When Sr2LaO3 in P-3m1 is calculated with r2SCAN meta-GGA, the volume per atom is 17.2 Å3/atom.